Computed values

Within PBEsol, Al$_{2}$CuPt$_{2}$CoTi$_{2}$ (space group #115) (under +1.5% shear between [001] and [100]) (remark: not the ground state) is found to have a density of states within about 0.2 eV of the Fermi energy of 0.552 states/eV per atom, a spin polarization around the Fermi energy of -14.50 %, a largest on-site spin moment of 1.375 μ_B, a strain energy per atom of 1.045 meV per atom and a shear stress component of 1.590 GPa.